We ran r²SCAN+rVV10 on triclinic C12H24CdCl6N4O2 (P-1, triclinic) and found that its heat of formation is -0.46 eV atom⁻¹.

We ran r2SCAN on orthorhombic Al3 Au2 Hf2 Pt1 Zr1 (Amm2, orthorhombic) and found that its bulk modulus K is 158 GPa.

We ran r2SCAN on ThHfFe2H6 (R-3m) and found that its shortest Fe–H bond length is 1.59 Å, its shortest Hf–H bond length is 2.07 Å and its shortest Th–H bond length is 2.44 Å.

We ran r²SCAN+rVV10 on V2Se9 (C2/c) and found that its mean Bader charge on vanadium atoms is 1.36 e and its mean Bader charge on selenium atoms is -0.30 e.

We ran r2SCAN on tetragonal Ge3 P1 Pd4 Sr2 (P-4m2, tetragonal) and found that its (ρλ)_max (worst transport axis) is 57.5 ×10⁻¹⁶ Ω m².

We ran r2SCAN on rhombohedral Ba2 Ir1 La1 O6 (R-3, rhombohedral) and found that its logarithmic derivative of the magnetic moment with respect to volume is 0.09 and its modulus of hydrostatic compression is 133 GPa.

We ran r2SCAN on Sc2Mg2Co (I4/mmm) and found that its V/N is 20.2 Å³ per atom.

When orthorhombic Pd1 Ti2 (Cmcm, orthorhombic) is calculated with r2SCAN, the D(EF) is 0.80 per eV per atom.